Calculated properties

Sr3Al3Si2SbO14 (P321) | DFT (PBEsol) | volume per atom 13 Å³ per atom